Ta2NbRu3GeSi2 (space group Amm2) by HSE06 hybrid DFT (remark: doubtful: it includes the strain energy of another functional's geometry) → energy relative to the composition-weighted average of Ta3Ru3GeSi2 and Nb3Ru3GeSi2 in their P-62m forms -1.038 meV atom⁻¹